First-principles data

Crystal  Space group  Functional  Binding energy of the direct exciton including lattice screening [eV]  Phonon-screened direct exciton radius [Å]
Zn2InN2F  I-4m2  Pollmann-Büttner model on r2SCAN+rVV10, with the ions' screening  0.0098  57.9
mercury indium sulfide thiospinel  -  Pollmann-Büttner model on r2SCAN, with the ions' screening  0.004  97.9
K2SnSe3  Cmce  Pollmann-Büttner model on r2SCAN+rVV10, with the ions' screening  0.0817  11.3
RbInBr2  Amm2  Pollmann-Büttner model on r2SCAN+rVV10, with the ions' screening  0.0800  10.0
Li2MgSnSe4  I-42m  Pollmann-Büttner model on r2SCAN+rVV10, with the ions' screening  0.0637  15.7
RbTl3Br4  Pm-3m  Pollmann-Büttner model on r2SCAN, with the ions' screening  0.0789  11.6
CsTl3I4  R-3m  Pollmann-Büttner model on r2SCAN, with the ions' screening  0.1344  8.1
Ba2ZnSe3  Pnma  Pollmann-Büttner model on r2SCAN, with the ions' screening  0.0422  15.0
Zn4BAsO4  I-4  Pollmann-Büttner model on r2SCAN, with the ions' screening  0.0059  58.4
Li2GaAlO4  P21  Pollmann-Büttner model on r2SCAN+rVV10, with the ions' screening  0.2931  4.7